crystal; symmetry; system; functional; remark; result
CaBi2; Cmcm; -; DFT (PBEsol); -; ΔEf -0.6 eV atom⁻¹
C; -; sheet, two layers, parallel, C over C; SCAN; -; work function 4.3 eV
CdInAlS4; -; sheet, two layers, parallel, S over a deeper S; PBE+D3(BJ); -; "cell parameter a 3.835 Å; avg. NN distance rNN 2.376 Å; thickness between the outermost atoms 22.00 Å; vertical separation of the two layer centers 12.49 Å"
monoclinic HfTiC2; C2/m; -; DFT-LDA; doubtful: it includes the strain energy of another functional's geometry; ΔEf -0.9 eV atom⁻¹
orthorhombic Cs2AgAuO2; Amm2; m/n superlattice, m = 2, n = 2; DFT (PBEsol); -; mean atomic volume 29 Å3/atom
orthorhombic Mo2NiAg; Pmm2; -; DFT (PBEsol); -; mean atomic volume 14 Å3/atom
orthorhombic Rh2SiGe; Pmc21; m/n superlattice, m = 1, n = 1; RPBE; -; electronic DOS in a window of about ±0.4 eV centered on the Fermi energy 0.381 states/eV per atom
ZnCdC2O6; R32; 2 + 2 superlattice; DFT (PBE); doubtful: it includes the strain energy of another functional's geometry; ΔEf -1.4 eV atom⁻¹
trigonal K2SnGeSb2; P3m1; m/n superlattice, m = 1, n = 1; DFT-LDA; doubtful: the gap is so narrow that the bands may be inverted; reciprocal of the direction-averaged inverse hole effective mass 0.228 m₀
HfSTe; -; sheet, two layers, turned 180°, S over Hf; DFT (r2SCAN); -; electron affinity (EA) 5.3 eV
NiClBr; -; nanosheet, two monolayers stacked with a 180° twist, chlorine above bromine; DFT-LDA; doubtful; IP 5.3 eV
Al2TeSe; -; sheet; r2SCAN+D3(BJ); doubtful; IP 5.4 eV
hexagonal Nb2CN; P-6m2; m/n superlattice, m = 4, n = 4; DFT (PBE); -; calculated bandgap energy 0.0 eV
trigonal TaNbN2; P321; -; DFT (PBEsol); -; ΔEf -1.3 eV atom⁻¹
Ni6GaGe; P4/mmm; 1 + 1 superlattice; r2SCAN+rVV10; -; magnetic moment 0.2 μB per atom
trigonal Al3SbAs2; P3m1; -; DFT (PBE); -; mean atomic volume 26 Å3/atom